HfSiO₄ (#141), vacancy–fluorine complex (V_O–F_O), charge 0, spin 1/2, about Cs symmetry, nucleus: Si with 2 O at 1.69 Å, with the most spin by HSE06 (remark: this charge is never the stable one; the isotropic part lacks core polarization) => smallest-magnitude principal value of the ²⁹Si hyperfine tensor 38.0 MHz, intermediate-magnitude principal value of the ²⁹Si hyperfine tensor 42.8 MHz, ²⁹Si HF tensor principal value Aii (largest in magnitude) -135 MHz
MgZnO₂(Pmc21):Zr_Mg 12.5%, 2.6×10²¹ cm⁻³, ordered alloy host, neutral periodic dopants, undoped r2SCAN lattice kept, Wyckoff site symmetry m, no SOC by HSE06 on r2SCAN geometries (remark: not checked against measurements; the host is distorted throughout the cell; another form is close in energy, and other methods may prefer it) => theoretical HOMO–LUMO gap of the doped supercell over the sampled k-points 1.536 eV
Br-covered Mo(100) at a coverage of 5.1 Br atoms/nm², starting from the clean surface, reaction 1/2 Br2(g) → Br(surface), surface unit cell of 0.79 nm² by rev-vdW-DF2//r2SCAN+rVV10 (remark: r2SCAN+rVV10 missed its lab check; r2SCAN+rVV10's magnetism here may be an artefact) => integral reaction energy at this coverage, averaged from zero coverage -2.95 eV, average reaction energy from 2.5 per nm² to this coverage -2.85 eV
elementary step SiH₃N(CH₃)₂* → N(CH₃)₂* + SiH₃* on the Si-terminated C54-TiSi₂(111) slab bearing 8.8 Br per nm², 1.36 nm² surface supercell by RPBE//rev-vdW-DF2 (remark: the layer has a lower arrangement that the search missed; the surface itself rearranges; the layer rearranges into a higher form than its reference, and a lower one may exist; the search may have missed a lower arrangement of the layer; may include a further rebuilding of the surface; the layer is metastable; only an estimate, as no saddle converged) => transition-state energy referenced to the vapor-phase reactant 3.77 eV
amorphous InGaZnO4, Ga atom (bonded to 4 O; 3.07 Å from the defect) at an O vacancy with one H 2.3 Å away (charge +1; as H on metal; the missing O was bonded to 1 In, 1 Ga and 2 Zn; the metals nearest to the vacant site are Ga at 2.0 Å, Zn at 2.2 Å, Zn at 2.4 Å, In at 3.0 Å and Ga at 3.1 Å) by r2SCAN (remark: not checked against measurements; a learned potential made the glass; without the cell's charged background, about 0.2 eV higher per unit of positive charge; with the core hole its sign may differ) => initial-state Ga 1s binding energy relative to the average for gallium in the defect-free film 0.20 eV, initial-state Ga 1s core-level binding energy shift relative to the same atom in the defect-free structure 0.20 eV
reactant complex of the gas-phase ligand exchange MoCl5 + Al(N(CH3)2)3 → Mo(N(CH3)2)Cl4 + Al(N(CH3)2)2Cl, 2S+1 = 2 by PBE0-D3(BJ)//ωB97X-D3(BJ) (remark: not checked against measurements) => H − H(separated reactants) at 298 K -62.2 kJ/mol
clean Re(0001) single-crystal surface, ordered monolayer of the amine C12H27N (R-NH2 → RNH2*, R = dodecyl), molecular coverage 5.08 nm⁻², 1 per periodic cell by optB88-vdW on rev-vdW-DF2 geometries (remark: not checked against measurements; noisy by about 0.05 eV) => φ (uncoated substrate) 5.25 eV
scandium-doped HfO₂ in the polar Pca2_1 phase, Sc on 6.25% of cation sites with compensating V_O on 1.56% of O sites, (001) film, -2% biaxial strain, Hf₃₀Sc₂O₆₃ SQS cell, homogeneous polarization switching via the tetragonal phase by PBEsol (remark: the same calculation in r2SCAN+rVV10 missed its lab check; real films switch at far lower fields) => theoretical intrinsic coercivity from the steepest slope of the polarization-reversal path, forward 14.9 MV/cm, intrinsic switching field from the maximum slope of the energy path, backward 14.3 MV/cm
breaking of the Si-N bond by F⁻(aq) in silicon nitride modeled as the cluster SiF₃-N(SiH₃)₂, 1 extra explicit H2O, 1 M etchant, associative mechanism by ωB97M-V/SMD//B3LYP-D4 (remark: this method missed its lab check; with so few waters the separated reactants lie too high, so the etchant seems too reactive) => ΔG(TS4) vs. separated reactants (Si–N cleavage, 25 °C) -68.9 kJ/mol, Gibbs free energy of the product complex relative to the separated reactants at 25 °C -92.2 kJ/mol
reaction Rh(CH2CHCH2)* → Rh* + CH2CHCH2* on Si-terminated MnP-type RhSi(011) (axes b < a < c) precovered with 15.2 Si per nm², 1.58 nm² surface supercell by RPBE//rev-vdW-DF2 (remark: this method puts whole depositions too far uphill) => energy change of the surface reaction, each species adsorbed on its own -0.08 eV
gaseous InMe(NMe2)2, name: bis(dimethylamido)(methyl)indium by binary-encounter-Bethe (BEB) theory on G0W0 levels//ωB97X-D3(BJ) (remark: not checked against measurements) => electron-impact total ionization cross section (TICS) at 8 eV 0.0801 Å², electron-impact total ionization cross section (TICS) at 10 eV 0.842 Å², electron-impact total ionization cross section (TICS) at 12 eV 1.96 Å², electron-impact total ionization cross section (TICS) at 15 eV 4.36 Å², electron-impact total ionization cross section (TICS) at 20 eV 9.89 Å², electron-impact total ionization cross section (TICS) at 30 eV 17.8 Å²
clean Pd(111) single-crystal surface, ordered monolayer of the carboxylic acid C5H10O2 (R-COOH → RCOO* + ½ H2, R = butyl), molecular coverage 5.09 nm⁻², 1 per periodic cell by r2SCAN+rVV10 on rev-vdW-DF2 geometries (remark: this kind of calculation missed its lab check; r2SCAN+rVV10's magnetism here may be an artefact; such changes were mostly too negative) => coating-induced work function change -1.30 eV
bare MgO(100), surface Mg atom (bonded to 5 O, and to N of the adsorbate; 0.1 Å above the adsorbate-free surface's top heavy atom; Mg-O 2.07 to 2.22 Å, Mg-adsorbate N 2.18 Å; one of 2 alike) beside intact adsorbed W(NtBu)2(NMe2)2, coverage 0.57 per nm² by r2SCAN on r2SCAN+rVV10 geometries => ground-state q_Bader(Mg) 1.68 e, Mg Bader charge (core-hole state, incl. hole charge) 2.26 e
InAlP2 (P-4m2), Ti on Al's site by r2SCAN => titanium Bader net charge at a total defect charge of +1 1.65 e, titanium Bader net charge at a total defect charge of 0 1.53 e, titanium Bader net charge at a total defect charge of -1 1.34 e
oxygen vacancy in amorphous SnO₂ by HSE06 (relaxed in HSE06) (remark: a learned potential made the glass; probably too shallow; leaves out levels buried in the valence band; some of its traps are shallow in r2SCAN, and may ionise in a larger cell) => standard deviation among sites of the filled Kohn-Sham defect level, charge state 0 0.32 eV
amorphous In-Ga-Zn-O (In:Ga:Zn = 1:3:2), Zn atom (bonded to 4 O; 2.66 Å from the defect) at interstitial H (charge -1; as a hydroxyl; nearest metals Zn at 2.6 Å, Zn at 2.7 Å, Ga at 2.7 Å, In at 2.8 Å and Ga at 2.9 Å) by HSE06 on r2SCAN geometries (remark: such values missed their lab check; a learned potential made the glass; metals trap two of the electrons, and in HSE06 such forms are almost never as stable as charge +1) => ⁶⁷Zn quadrupole coupling C_Q (eQV_zz/h) 20.0 MHz